First-principles data

When monoclinic TaNbO5 in Pm (+2.4% biaxial strain in the (010) plane) is calculated with PBE, the V/N is 15 Å3/atom.
When MgNi2P in Pnma (-1% uniaxial strain along [001]) is calculated with r²SCAN, the computed E_g is 0.0 eV.
When CuPt7 in Fm-3m (-1% uniaxial strain along [110]) is calculated with EAM (force field), the energy relative to the unstrained structure is 1.024 meV per atom and the uniaxial tensile stress (negative in compression) is -2.287 GPa.
When monoclinic SnSiO4 in Cc (+1.2% uniaxial strain along [010]) is calculated with r²SCAN, the energy relative to the unstrained structure is 0.062 meV per atom and the uniaxial tensile stress (negative in compression) is 0.512 GPa.